Computed values

Ce4N2Se3 in C2/c, no. 15 by HSE06 -> calculated direct gap Eg^dir 1.64 eV
Na3Y3NpTe8 in R-3m, no. 166 by r²SCAN+rVV10 -> CBM effective mass 3.70 m_e
TiCrNi14 in P4/mmm, no. 123 by r²SCAN -> unscreened plasma frequency 3.48 eV, root-mean-square Fermi velocity 2.01 ×10⁵ m/s, electrical resistivity times electron MFP 11.5 ×10⁻¹⁶ Ω m², lowest plasma frequency ωp 2.65 eV, maximum plasma energy ħω_p 3.83 eV, product of resistivity and electron mean free path along the most favourable axis 10.1 ×10⁻¹⁶ Ω m²
Zn3In2O6 in P1, no. 1 by r²SCAN -> average Bader charge of Zn 1.30 e, average Bader charge of In 1.92 e, average Bader charge of O -1.29 e